r²SCAN gives Ba6MgZn (space group I4/mmm) an average Bader volume of Ba of 52.9 Å^3, an average Bader volume of Mg of 50.3 Å^3 and an average Bader volume of Zn of 48.4 Å^3.

r²SCAN gives In4Ba3O9 (space group R32) an electron DOS mass mde of 0.28 m_e, an effective conduction band density of states (300 K) of 3.7e+18 per cm³, a splitting between the lowest and second-lowest conduction bands of 2.56 eV, a hole effective mass mh* of 2.5 m_e, a m*_DOS,h of 11 m_e and an effective density of states for holes at room temperature of 9.4e+20 per cm³.